{"compound": "YSc4Pd5", "space_group": "P4/mmm", "method": "PET-OMAD-S (machine-learned potential)", "bulk modulus K [GPa]": 108}
{"compound": "Sn3CuAg2", "space_group": "R-3c", "method": "PET-MAD-S 1.6 (machine-learned potential)", "bulk modulus K [GPa]": 70}